Simulation summary

| formula | symmetry | system | functional | remark | result | measured |
|---|---|---|---|---|---|---|
| Au6Ag | P4/mmm, tetragonal | zinc incorporated on the silver sublattice (Zn_Ag), 1 of 4 replaced | DFT (PBEsol) | - | average DOS within approximately ±0.4 eV of the Fermi level 0.258 states/eV per atom | - |
| ordered Ta0.5Nb0.5C | P-3m1, trigonal | boron incorporated on the carbon sublattice (B_C) (next to 4 Nb and 1 Ta), 1 of 16 replaced | DFT (r2SCAN) | - | lattice parameter a 3.706 Å; c-axis lattice parameter 8.870 Å; average bond length at the dopant site (5 nearest neighbors) 2.206 Å; change in cell volume per atom 0.579 % | - |
| ordered Ta0.5Nb0.5S2 | Pm, monoclinic | - | DFT-LDA | doubtful: it includes the strain energy of another functional's geometry | mixing energy relative to TaS2 and NbS2 in the R3m structure -0.844 meV per atom | - |
| Hf3Pd2In3 | P-62m, hexagonal | - | DFT (PBEsol) | - | mean atomic volume 19.5 Å3/atom | - |
| SrZn2Sn2 | P21/m | (010) surface, 4.5 Å film | r²SCAN+SOC | doubtful | average DOS within approximately ±0.2 eV of the Fermi level 0.435 states/eV per atom | - |
| RuNiCuAl2 | I4mm | (100) surface, 8.9 Å film | DFT (PBEsol) | - | surface energy σ 2.52 J/m2 | - |
| MgZn2O3 | P-3m1, trigonal | (10-10) face, 10.4-Å-thick slab | DFT (r2SCAN) | - | surface energy σ 2.61 J/m2 | - |
| TaW3SSe7 | P3m1, trigonal | neutral vacancy on the selenium sublattice (V_Se) (site 6 of 7), periodic cell with 36 atoms | r²SCAN+rVV10 | - | average DOS within approximately ±0.4 eV of the Fermi level 0.205 states/eV per atom | - |
| monoclinic Ga2S3 | - | bismuth incorporated on the sulfur sublattice (Bi_S) (site 2 of 3), 1 of 18 replaced | DFT-LDA | doubtful | total spin moment per cell 0.332 μ_B; max. atomic spin moment m_s 0.158 μ_B | - |
| Co3Ga | - | (100) film, about 7 Å thick, with Al for the outermost Ga | DFT (PBEsol) | - | work function 4.78 eV | - |
| IrGe4 | P3121 | Cr substituting for Ge (site 1 of 3), 1 in 24 | MACE-MPA-0 (machine-learned potential) | - | substitution energy 0.60 eV | - |
| Mg2NdSi2 | P4/mmm, tetragonal | - | PBEsol+U+SOC | - | average DOS within approximately ±0.4 eV of the Fermi level 0.357 states/eV per atom; max. atomic spin moment m_s 2.891 μ_B; maximum absolute site-resolved orbital moment m_orb 2.407 μ_B | - |
| Ca2MgS3 | P-3m1, trigonal | - | PBEsol+D3(BJ) | - | electron effective mass m* 0.44 m_e | - |
| CsSiTe3 | Cc, monoclinic | - | DFT (r2SCAN) | - | theoretical maximum gap around the Fermi energy 1.550 eV; theoretical energy separation between the highest filled and lowest empty states 1.550 eV | - |
| AgGaTe2 | R3m, rhombohedral | - | PBEsol+D3 | doubtful: it includes the strain energy of another functional's geometry | E_form -0.11 eV/atom | AgGaTe2 (I-42d): formation enthalpy = -140.2 kJ/mol |
| PuSi2 | P6/mmm | neutral Si vacancy, 36-atom cell | DFT-LDA | not the ground state | average DOS within approximately ±0.4 eV of the Fermi level 2.054 states/eV per atom; degree of spin polarisation around E_F 72.41 %; max. atomic spin moment m_s 4.689 μ_B | - |